- a shorted capacitor of polar (Pca21) Hf0.5Zr0.5O2 (001) between Nb-ended NbN(111) electrodes, 8 cation planes thick, ordered alloy, rock-salt NbN strained to fit the film, abrupt single-domain model, polarization counted from cubic fluorite, polarized from bottom to top, with one O moved from the film's outermost layer into the electrode at the bottom interface, one per 79 Å², neutral cell: RPBE on r2SCAN+rVV10 geometries (remark: the same calculation in r2SCAN+rVV10 missed its lab check; an electrode reconstructed; the defect may be spread over several sites) energy cost of moving the O atom from the film into the electrode 0.58 eV
- a shorted capacitor of polar (Pca21) ZrO2 (001) between Mo(110) electrodes, 8 cation planes thick, bcc Mo strained to fit the film, abrupt single-domain model, polarization counted from cubic fluorite, polarized from bottom to top, with one O moved from the film's outermost layer into the electrode at the top interface, one per 80 Å², neutral cell: RPBE on r2SCAN+rVV10 geometries (remark: the same calculation in r2SCAN+rVV10 missed its lab check) energy cost of moving the O atom from the film into the electrode 2.44 eV
- polar Pca2_1 Hf$_{0.5}$Zr$_{0.5}$O$_2$(001) slab between the (0001) faces of two hafnium electrodes shorted together, 8 cation planes thick, ordered alloy, hcp Hf strained to fit the film, abrupt single-domain model, polarization counted from cubic fluorite, polarized from bottom to top, with one O moved from the film's outermost layer into the electrode at the bottom interface, one per 79 Å², neutral cell: PBEsol with a finer k-mesh on r2SCAN+rVV10 geometries (remark: the same calculation in r2SCAN+rVV10 missed its lab check; the electrode is strained by up to 5.1%) energy cost of moving the O atom from the film into the electrode 0.05 eV